Calculations on the dissociation of adsorbed OH into adsorbed H and O on Co/Si-terminated CoSi2(110) with rev-vdW-DF2 (remark: this method missed its lab check) yield an activation barrier relative to the adsorbed reactant of 0.83 eV.

With hybrid DFT (HSE06), we obtain for Cd on Sn's site in rutile SnO2 (space group P42/mnm) (net spin 3 μB at charge +1 and 2 μB at charge 0, in a metastable form at charge 0) a mass-weighted lattice relaxation ΔQ between the +1 and 0 charge states of 1.25 amu^½ Å and a largest atom displacement on changing charge state, +1/0 of 0.07 Å.

With DFT (r2SCAN), we obtain for O on As's site next to Zn on Ga's site in zinc-blende GaAs (space group F-43m) (in its lowest form at each charge) a P_min (q = 0), lowest principal value of the elastic dipole tensor P_ij (P > 0 for expansion) of -10.5 eV, an intermediate principal elastic dipole component, charge 0 (sign convention: positive = expansive) of -10.5 eV and a maximum eigenvalue of the elastic dipole tensor P_ij for q = 0 (positive = expansive) of -2.1 eV.

With DD-r²SCAN, we obtain for a zinc dopant on a gallium site neighboring a carbon dopant on an oxygen site in beta-Ga2O3 (space group C2/m) (lowest-energy structure taken separately for each charge) (remark: the pair may not be bound; not checked against measurements) a relaxation volume ΔV_rel of the -1 charge state, Fermi energy at the valence band edge of 8.9 Å³, a relaxation volume in charge state -1 with the Fermi level at the conduction band minimum of 1.7 Å³, a slope of defect formation energy vs. (001) biaxial tensile strain, charge state -1, Fermi level at VBM of -333 meV/% and a formation energy change per unit tensile strain under [100] uniaxial stress, q = -1, E_F at the valence band maximum of -121 meV/%.

Calculations on the reaction Ga* + 3 F* + 2 HCOOH(g) → Ga vacancy + GaF(HCOO)2(g) + 2 HF(g) at a top Ga atom (originally bonded to 5 F) on GaF3 in the amorphous phase (1.39 nm² surface cell) with HSE06-D3(BJ)//r²SCAN+rVV10 (remark: r2SCAN+rVV10 missed its lab check on which materials etch; one site of one small amorphous model) yield an energy of the overall reaction per atom removed of 2.25 eV.

With PBEsol ΔSCF on r²SCAN+rVV10 geometries, we obtain for a surface Ti atom (bonded to 5 O, and to O of the adsorbate; 1.0 Å below the adsorbate-free surface's top heavy atom) beside the adsorbed product of the step H2O → OH* + H* (H2O dissociates at a bond to H) on bare rutile TiO2(110) (coverage 0.87 per nm²) (remark: the product may have lower forms; less sure, as electrons probably drifted into a level that the hole pulls down; less sure for a transition metal in a compound) a ΔE_B(Ti 2p3/2) relative to the substrate line of 0.31 eV.

With r²SCAN+rVV10, we obtain for a gain peak (mostly the Ge-H stretch of GeH bonded to three Ge) in the infrared difference spectrum (after less before, reacting groups only, field normal to the surface, 20 cm-1 line width) of the step SiH4(g) → SiH3* + H* (at the two atoms of one dimer (bare Ge and bare Ge)) on otherwise Cl-passivated Ge(001)-(2×1) surface (cell area 2.6 nm²) (remark: not checked against measurements; the product may have lower forms) an IR intensity gain per cell, expressed as a single line of equal peak height of 5.0 km/mol.

Calculations on vacancy-assisted calcium migration in VN (space group P-6m2) (on the V sublattice, in a pair with one V vacancy) with DFT (r2SCAN) (remark: this method missed its lab check; a structure wasn't relaxed in its final electronic state) yield a diffusion activation energy at constant vacancy concentration of 1.71 eV.

Calculations on Y on Hf's site next to interstitial H in HfO2 (space group Pca21) (charge +1, spin 1/2, about C1 symmetry, nucleus: O with 3 Hf at 2.08 to 2.18 Å and 1 Y at 3.06 Å, 2.72 Å from the atom with the most spin) with r²SCAN on HSE06 geometries (remark: the electron may be partly the host's own) yield an electric quadrupole interaction constant eQV_zz/h of O-17 of 0.75 MHz and an atomic spin population (Voronoi partitioning) of 0.069 electrons.

With r²SCAN with a full core hole, we obtain for an O atom (of a hydroxyl; neighbours Zn at 1.87 Å (which has 4 O), Zn at 1.93 Å (4 O); H at 0.972 Å; 0.97 Å from the defect) at interstitial H (charge +1; as a hydroxyl; nearest metals Zn at 2.4 Å, Zn at 2.5 Å, Ga at 2.6 Å, Zn at 2.7 Å and Ga at 3.4 Å) in amorphous gallium zinc oxide with an atomic Ga:Zn ratio of 1:2 (smeared by 1 eV, energy axis anchored to the peak position measured for ZnO) (remark: not checked against measurements; a learned potential made the glass; includes a lasting rearrangement of the glass) a X-ray absorption cross section at the single peak of the oxygen K edge of 1.51 Mb.

Calculations on m-phase ZrO2 (P21/c) containing calcium at 3.12% and tungsten at 3.12% of all cations (fully relaxed Zr30CaWO64 supercell, one special quasi-random structure) with DFT (r2SCAN) (remark: not checked against measurements) yield a smallest pseudocubic lattice constant of 5.157 Å, an intermediate pseudocubic lattice constant of 5.226 Å and a maximum pseudocubic lattice parameter of 5.329 Å.

Calculations on the aqueous cleavage of the Si-Si bond of SiHF2-SiH3 (a cluster model of silicon) by OH⁻ with N(CH3)4⁺ (3 further explicit waters, etchant at 1 mol/L, its parts already together, associative path) with ωB97M-V/C-PCM//B3LYP-D4 (remark: this method missed its lab check) yield a Gibbs free energy of the intermediate (adduct) relative to the separated reactants at 25 °C of -72.3 kJ/mol, a ΔG‡ measured from the separated reactants at 25 °C (TS2: Si–Si scission and H transfer) of -24.4 kJ/mol and a free energy of the product complex with respect to the isolated reactants at 25 °C of -186.1 kJ/mol.

Calculations on an H atom (neighbours Zn at 1.89 Å (which has 4 O), In at 1.94 Å (5 O), In at 2.06 Å (6 O), In at 2.26 Å (5 O); nearest O at 2.43 and 2.45 Å) at an O vacancy holding one H (charge +1; as H on metal; the missing O was bonded to 3 In and 1 Zn; nearest metals In at 1.8 Å, In at 2.0 Å, Zn at 2.2 Å, In at 2.4 Å and In at 3.4 Å) in amorphous indium zinc oxide with an atomic In:Zn ratio of 5:1 with HSE06 on r²SCAN geometries (remark: such values missed their lab check, which had only other elements; a learned potential made the glass; includes a lasting rearrangement of the glass; the sign means little, as η is near 1) yield a C_Q(²H) of -0.014 MHz and a quadrupolar asymmetry parameter η_Q of 0.93.

With HSE06 on r²SCAN geometries, we obtain for an O atom (bonded to 1 In and 2 Zn; 3.77 Å from the defect) at interstitial H (charge +1; as a hydroxyl; nearest metals Zn at 2.4 Å, Zn at 2.5 Å, Zn at 2.5 Å, Zn at 2.6 Å and In at 2.7 Å) in amorphous indium zinc oxide with an atomic In:Zn ratio of 1:5 (remark: such values missed their lab check; a learned potential made the glass; the sign means little, as η is near 1) a C_Q (e²qQ/h) of ¹⁷O of -3.59 MHz.

With DFT (r2SCAN), we obtain for interstitial Ge in zinc-blende AlAs (space group F-43m) (in the lowest form on its migration path) (remark: not checked against measurements) a relaxation volume ΔV_rel of the +2 charge state, Fermi energy at the valence band edge of 15.9 Å³ and a relaxation volume in charge state +2 with the Fermi level at the conduction band minimum of 9.6 Å³.

Calculations on the nitrogen interstitial in α-Al2O3 (space group R-3c) (total magnetic moment 2 μB for q = +1 and 1 μB for q = 0) with HISS (remark: the same atoms are lower as another defect; such values missed their lab check) yield a vertical optical emission energy, conduction band to defect, charge +1 before capture of 4.10 eV, a vertical electron photoionization energy of the defect in charge state 0 of 8.17 eV, a vertical transition energy for radiative hole capture, initial charge state 0 of 1.28 eV and a vertical excitation energy from the VBM to the defect level, initial charge state +1 of 5.35 eV.

With r²SCAN+rVV10, we obtain for oxygen-deficient ferroelectric o-phase ZrO2 (Pca2_1), uncompensated, O-site vacancy fraction 3.12% (clamping: polar-phase (111) plane at 0% biaxial strain, orientation: lowest in energy for this phase, cell: Zr32O62) an average Bader charge per Zr atom of 2.61 e and an average Bader charge per O atom of -1.35 e.

With DFT (r2SCAN), we obtain for an O atom (bonded to 3 In; 2.33 Å from the defect) at interstitial H (charge -1; as H on metal; nearest metals Ga at 1.6 Å, In at 2.3 Å, In at 3.0 Å, Ga at 3.4 Å and In at 3.5 Å) in amorphous In-Ga oxide (In:Ga = 3:1) (remark: such values missed their lab check; a learned potential made the glass; usually not the lowest form at this charge; includes a lasting rearrangement of the glass) a C_Q (e²qQ/h) of ¹⁷O of 6.23 MHz and a quadrupolar asymmetry parameter η_Q of 0.33.

With ωB97M-V/SMD//B3LYP-D4 with 12 explicit outer waters, we obtain for aqueous [Cr(C3H2O4)(OH)(H2O)3] (octahedral, quartet, ligand bound by 2 carboxyl O; ligand, in any protonation state: malonate) a total IAO charge on the outer water molecules of 0.08 e.

Calculations on defect complex of an oxygen vacancy and an added nitrogen atom near the a-Al2O3/a-InGa3Zn2O8 heterointerface (distance from interface 1 into the amorphous Al2O3: 1.2 Å) with TASK (remark: one site in one model; a metastable level in HSE06; the passivant doesn't stay bonded at the defect; includes a wider rearrangement of the stack; an unsure charge correction; the same calculation in HSE06 missed its lab check) yield a +4/+3 CTL referenced to the VBM of amorphous InGa3Zn2O8 of 1.10 eV.

With r²SCAN+rVV10 on rescaled rev-vdW-DF2 geometries, we obtain for one Rh-for-Al substitution 5.4 Å deep in Al3Ti(110) with Al termination (remark: the same calculation in rev-vdW-DF2 missed its lab check on pure metals) a formation energy of substitutional Rh on the Al site (referenced to the elemental solids) of -0.25 eV.

Calculations on Au on Si's site near the interface of pseudomorphic Si0.75Ge0.25 on Si(001) (2.0 Å into the Si from interface 1, at a site bonded to 4 Si) with HISS (remark: one site in one model; shallow levels aren't counted) yield a stable charge state at the VBM of Si0.75Ge0.25 of 1 e and a stable charge state for the Fermi level at the Si0.75Ge0.25 conduction band minimum of -2 e.

Calculations on a single F-for-O substitution in a low-density model of amorphous InGaZnO4 at 4.75 g/cm³ (O site originally coordinated by Ga (1.83 Å) and two In (2.10 and 2.21 Å)) with HSE06 (relaxed in HSE06) (remark: a learned potential made the glass; not checked against measurements; one site in one model) yield a Fermi level, counted upwards from the conduction band minimum, at which the ion takes two electrons and parts into a neutral O vacancy and a distant ion (charge +1) of 0.10 eV.

Calculations on a short-circuited capacitor of tetragonal P4mm PbZr0.5Ti0.5O3(001) with TiN(001) electrodes (17 cation planes thick, ending in PbO, ordered alloy, rock-salt TiN strained to fit the film, abrupt single-domain model, planes counted from the interface that the polarization points away from) with r²SCAN+rVV10 (remark: not checked against measurements; the electrode is strained by up to 5.5%) yield an out-of-plane polar off-centering of cations relative to anions in cation plane 13 of 0.51 Å, an out-of-plane polar off-centering of cations relative to anions in cation plane 14 of 0.38 Å, an out-of-plane polar off-centering of cations relative to anions in cation plane 15 of 0.49 Å, an out-of-plane polar off-centering of cations relative to anions in cation plane 16 of 0.41 Å and an out-of-plane polar off-centering of cations relative to anions in cation plane 17 of 0.26 Å.

With r²SCAN-D4//ωB97X-D3(BJ), we obtain for the gas-phase dissociative ionization e⁻ + Ir(iPr-amd)(C2H4) → Ir(C2H4) + iPr-amd⁺ (rearranged) + 2 e⁻ (iPr-amd: N,N'-diisopropylacetamidinato) (remark: not checked against measurements) an E_th (thermochemical, 0 K) of 9.39 eV.

Calculations on the surface reaction HCOOH* → HCOO* + H* over Ir(211) in the presence of 1.6 adsorbed acac groups per nm² (1.82 nm² cell, acac: acetylacetonate) with RPBE//rev-vdW-DF2 (remark: the layer has a lower arrangement that the search missed; counts from the reactant's rearranged layer; the top may be too high, as its layer is in a higher form than the reactant's; the search may have missed a lower arrangement of the layer; any barrier to entering the layer is left out) yield a TS energy vs. gas-phase reactant of -0.05 eV.

Calculations on the gas-phase dissociative electron attachment e⁻ + SiF4(NHMe2) → SiF3(NHMe2)⁻ (as loosely held pieces) + F with CCSD(T)//ωB97X-D3(BJ) (remark: not checked against measurements) yield an E_th (thermochemical, 0 K) of 4.85 eV.

With DFT (r2SCAN), we obtain for F at an interstitial site in amorphous In-Ga oxide (In:Ga = 1:5 at. ratio) (remark: a learned potential made the glass; not checked against measurements; a lower hop is often missed; one hop doesn't show how mobile it is) a σ_site of the lowest single-jump barrier for F migration, charge -1 of 0.48 eV.

With DD-PBE0 on HSE06 geometries, we obtain for a zinc dopant on an aluminum site neighboring a beryllium dopant on an aluminum site in 2H-AlN (charge +1, spin 3/2, about Cs symmetry, nucleus: N with 1 Be at 1.77 Å, 2 Al at 1.92 Å and 1 Zn at 2.17 Å, 3.11 Å from the atom with the most spin) (remark: a lower, rearranged state exists; a state with opposed spins is lower; the ground state is unsure) a ¹⁴N Fermi contact hyperfine constant of 5.38 MHz, an axial part b of the ¹⁴N hyperfine interaction (A∥ = a_iso + 2b) of 9.69 MHz, a ¹⁴N quadrupole coupling constant e²qQ/h of 5.65 MHz and an atomic spin population (Voronoi partitioning) of 0.646 electrons.

With r²SCAN+rVV10, we obtain for the reaction O-W(NtBu)2(NMe2)* + O3 → O-W(NtBu)2(NMeCH2-OOOH)* (oxidant's insertion; following O-H* + W(NtBu)2(NMe2)2 → O-W(NtBu)2(NMe2)* + HNMe2; the grafted W is bonded to one O of the surface) on α-cristobalite SiO2(101) with single silanols (one OH per surface Si) at 4.9 per nm² (1.63 nm² surface cell) (remark: not checked against measurements; an electron probably moves on adsorption; the surface has already gained unpaired spins) an energy of adsorption before reaction, with negative values for bound states of -1.14 eV.

With B3LYP-D4/C-PCM with no outer waters, we obtain for the aqueous species Ce(C6H4O2)2(C6H5O2)(OH)³⁻ (roughly octahedral, doublet, ligand bound by 5 phenolic O, protonated at phenolic O; ligand, in any protonation state: catecholate) a harmonic wavenumber of the highest-frequency mode of 3861 1/cm.

With HISS, we obtain for a carbon dopant on a boron site in BN (space group F-43m) (total magnetic moment 0 μB for q = +1 and 1 μB for q = 0) (remark: one charge is never the lowest (negative U); from an extrapolated curve; such values missed their lab check) a structural relaxation energy of the q = 0 state from the atomic positions of the q = +1 state of 2.57 eV and a S_HR in charge state 0, from the geometry of charge state +1 of 30.